Ca$_{4}$Ni$_{3}$Bi$_{8}$ (P$\bar{4}$m2) by r2SCAN+rVV10 -> volume per atom 26.3 Å³/atom
CsMoF7 (Pa-3) by DFT (r2SCAN) -> average QTAIM atomic volume of Cs 34.8 Å³, average QTAIM atomic volume of Mo 7.9 Å³, average QTAIM atomic volume of F 15.2 Å³